Computed values

Calculations on the gas-phase dissociative electron attachment e⁻ + Ni(EtCp)2 → Ni(EtCp)⁻ + EtCp with ωB97M-V//ωB97X-D3(BJ) (remark: not checked against measurements; a ground state's spin is unsure) yield a minimum energy thermochemically required for the reaction at 0 K of 2.87 eV.
With TASK on r2SCAN geometries, we obtain for As-site-doped InAs (F-43m) with 5.6×10²⁰ Se atoms per cm³ (3.12% of that sublattice) (periodic doping, neutral charge state, lattice vectors held at pristine r2SCAN+rVV10 values, SOC off) (remark: the same calculation in HSE06 missed its lab check; the sampled k-points may miss some valleys) an E$_{F}$ − E$_{V}$ of 1.902 eV, an optical band gap widening of 1.373 eV, an electron optical effective mass of 0.266 m_e and an unscreened Drude plasma energy of 1.70 eV.
Calculations on (Al, Ta) co-doped monoclinic HfO$_{2}$ (P21/c) with 6.25% Al and 6.25% Ta on the cation sites (in-plane lattice fixed to the polar phase's (001) plane at -2% biaxial strain, most stable orientation of this phase, one Hf$_{28}$Al$_{2}$Ta$_{2}$O$_{64}$ special quasirandom structure) with DFT (PBEsol) (remark: not checked against measurements) yield an average low-frequency dielectric constant at constant strain of 18.2, a strain-clamped static relative permittivity normal to the film, longest cell axis out of plane and unique twofold axis in plane of 15.5, a one third of the trace of the optical dielectric tensor of 5.00, a minimum principal value of the static relative permittivity tensor at fixed strain of 15.1, an intermediate principal static dielectric constant at constant strain of 19.5 and a highest principal component of the static clamped-strain permittivity of 19.9.
With HSE06 hybrid DFT, we obtain for silicon interstitial embedded in the layer of an unsupported 2H-WSe$_{2}$ monolayer (remark: the same atoms are lower as another defect; not checked against measurements) a formation energy when neutral (from diamond-structure Si) of 3.75 eV.